Computed values

At the PBE level, TaNbC2 [P4/mmm] shows a density of states within about 0.2 eV of the Fermi level of 0.333 states/eV per atom and a mean Fermi velocity of 8.624 10⁵ m/s. At the HSE06 level, the Ge_Si^× defect (site 2 of 3) in ordered Ge0.625Si0.375 [No. 1] (32 atoms/cell) shows a computed widest gap near the Fermi level of 1.118 eV and a computed gap between filled and empty levels of 1.118 eV. According to PBEsol, the Va_Se^× defect (site 1 of 2) in Hg3Cd3Se2Te4 [No. 1] (24-atom supercell, referenced to the pure elements) has a defect formation energy of 1.90 eV. According to r²SCAN, Bi substituting for Zn (next to 4 S) in Zn5S3Se2 [I-4m2] (1 in 25) has a substitution energy of 3.56 eV. At the HSE06@PBE level, the (100) surface of Mg2ZnO3 [C2/m] (12.8 Å film) shows a computed smallest direct gap of 4.219 eV. According to PBE, WMo3Cr4N8 [No. 164] (remark: doubtful) has a density of states within about 0.4 eV of the Fermi level of 0.677 states/eV per atom. At the SevenNet-l3i5 (machine-learned potential) level, Ti2SO3 [No. 38] shows an elastic Debye temperature of 574.6 K. At the r2SCAN+D3(BJ) level, Ga2InAl5Te3Se5 [No. 6] shows a mean distance from Al to its 4 nearest neighbours of 2.542 Å. At the r²SCAN level, Zn2Mg2Cd4Se3Te5 [No. 6] shows a mean distance from Zn to its 4 nearest neighbours of 2.594 Å and a mean distance from Mg to its 4 nearest neighbours of 2.711 Å. At the MACE-MPA-0 (machine-learned potential) level, the (100) surface of Na3In [I4/mmm] (7.3 Å film) shows a surface energy of 0.25 J/m2. According to LDA, Ta2Si [I4/mcm] has a density of states within about 0.4 eV of the Fermi level of 0.604 states/eV per atom. At the LDA level, the Va_Al^× defect (site 2 of 2) in Al2GaInN4 [No. 6] (32-atom supercell, referenced to the pure elements) (remark: doubtful: it includes the strain energy of another functional's geometry) shows a defect formation energy of 9.33 eV. At the PBEsol level, CuNa2O2 [No. 71] shows a density of states within about 0.2 eV of the Fermi level of 0.290 states/eV per atom, a spin polarisation near the Fermi level of -22.28 % and a largest spin moment on one atom of 0.406 μB. At the SevenNet-0 (machine-learned potential) level, the Va_Ti^× defect (site 1 of 2) in AlInTi4N2 [No. 187] (32-atom supercell, referenced to the pure elements) shows a defect formation energy of 3.31 eV. According to PBEsol, the Va_Pt^× defect in PtVTi2 [No. 225] (32 atoms/cell) has a mean outward shift of the defect site's first shell of neighbours of -0.148 Å and a largest shift of a host atom of 0.148 Å. According to PBEsol, γ′-Co3Ta has a density of states within about 0.2 eV of the Fermi level of 0.956 states/eV per atom and a mean Fermi velocity of 2.623 10⁵ m/s. At the PBE level, the Si_Ga defect in GaLiNaH2 [No. 107] (sublattice concentration 1/5) shows a lattice constant a of 3.015 Å, a lattice constant c of 14.15 Å, a mean distance from the doped site to its nearest neighbour of 1.602 Å and a change in volume per atom of -1.469 %. At the PBEsol level, a (001)-oriented surface of Cr3S4 [No. 12] (t_film = 15.5 Å) (remark: not the ground state) shows a computed band gap of 0.00 eV. At the PBE0 level, the Al_As^× defect (site 1 of 2) in Al4InP3As2 [No. 8] (30 atoms/cell) (remark: doubtful: the moment doesn't fit the electron count, so bands are partly filled on this k-mesh) shows a computed widest gap near the Fermi level of 0.292 eV, a computed gap between filled and empty levels of 0.000 eV, a net spin moment of the cell of 1 μB and a largest spin moment on one atom of 0.085 μB. At the PBE level, the Zn_Cu^× defect in Cu2ZnCa3O6 [No. 10] (24 atoms/cell) shows a density of states within about 0.4 eV of the Fermi level of 0.134 states/eV per atom. At the r2SCAN+D3(BJ) level, a freestanding sheet of MoWSSe3 [No. 31] (1 ML) (remark: doubtful) shows an ionization energy of 5.40 eV. At the PBEsol level, Hg3Cd3S3Te2Se [No. 157] shows a volume of 28.7 Å³/atom. At the r²SCAN level, the Va_Li^× defect (site 1 of 2) in InLi3 [No. 139] (32 atoms/cell) shows a density of states within about 0.4 eV of the Fermi level of 0.369 states/eV per atom. At the PBE+D3(BJ) level, a freestanding sheet of ordered Hf0.5Ti0.5S2 [No. 10] (1 ML) shows a cleavage energy of 0.45 J/m2.